First-principles data

[HSE06] TaIrNi4 (F-43m, #216): bulk modulus = 275 GPa
[r2SCAN] BaPt2As2 (I4/mmm, #139), neutral As on the Pt site (As_Pt) (4-fold site), 30-atom cell, from the pure elements: formation energy = 0.58 eV
[PBEsol] ordered Mg0.5Cd0.125Hg0.125Zn0.25Se (Pm, #6): volume = 25.8 Å³/atom
[PBEsol] PdSe2, slab cut parallel to the (11-20) plane, about 8 Å thick, with Mo for the outermost Pd: calculated band gap = 0.00 eV
[PBEsol] TiWMoAl (F-43m): bulk modulus = 205 GPa
[PBEsol] Ru5Pt4 (I4/mmm, #139): lowest optical phonon at the zone centre (negative if imaginary) = 117.5 cm⁻¹
[rVV10] Hf2Ta2S5Se3 (P3m1), neutral S-on-Se antisite (site 2 of 3), 36-atom cell, from the pure elements: formation energy = -0.71 eV
[PET-OMat-S (machine-learned potential)] AgTaS3 (Cmcm, #63), substitutional Au on the Ag site (Au_Ag), 1 in 6: substitution energy = 0.26 eV
[HSE06] ordered In0.2Al0.8As0.8Sb0.2(11-20) (R3m, #160), 4.1 Å film: calculated smallest direct gap = 2.573 eV
[r2SCAN] LaPdZn (Pnma), Hg substituting for Zn, 1 in 8: density of states within about 0.4 eV of the Fermi level = 0.639 states/eV per atom
[PBEsol+U] YNi3Si2 (P6/mmm, #191): volume = 13.6 Å³/atom
[HSE06] BaPdO3(100) (C2/m, #12), 14.6 Å film: mean distance to the nearest neighbour = 2.128 Å, distance between the film's outermost nuclei = 12.89 Å, shortest distance between two atoms = 1.980 Å
[PBEsol] TiBi2, slab cut parallel to the (101) plane, about 9 Å thick: lattice constant a = 5.716 Å, lattice constant b = 5.716 Å, mean distance to the nearest neighbour = 2.817 Å, height between the outermost atoms = 7.403 Å
[SOGGA] ordered Mn2Co4AlSn0.5Si0.5 (C2/m, #12) (remark: doubtful: it includes the strain energy of another functional's geometry): formation energy = -0.35 eV/atom
[PET-OMat-S (machine-learned potential)] RhCo2NiAl4(10-10) (R-3m, #166), 4.7 Å film: surface energy = 2.13 J/m2
[vdW-DF-cx] Mg3Te2Se (Immm, #71): bulk modulus = 54 GPa
[r2SCAN] CoCuSnBi(11-20) (P3m1, #156), 8.1 Å film: work function = 4.47 eV
[WC] NaFeP(101) (P4/nmm, #129), 9.8 Å film: density of states within about 0.2 eV of the Fermi level = 0.612 states/eV per atom, largest spin moment on one atom = 1.589 μB
[HSEsol] Au3In (Pm-3m, #221), neutral C at an interstitial site (C_i), 32-atom cell: density of states within about 0.4 eV of the Fermi level = 0.278 states/eV per atom
[r2SCAN-L] TaWMoSe6 (Cm, #8), freestanding sheet, 2 layers: density of states within about 0.2 eV of the Fermi level = 0.423 states/eV per atom
[HSE06] LaPd2SbP (P4/nmm) (remark: doubtful: it includes the strain energy of another functional's geometry): formation energy = -1.14 eV/atom
[r2SCAN+SOC] V4W5 (I4/mmm), Ti substituting for V, 25% Ti: density of states within about 0.4 eV of the Fermi level = 0.879 states/eV per atom
[r2SCAN+rVV10] La2NiAu2(010) (C2/m, #12), 8.0 Å film: work function = 3.29 eV
[PBEsol] AuIn2Sn2Sb (R-3m, #166): volume = 25.0 Å³/atom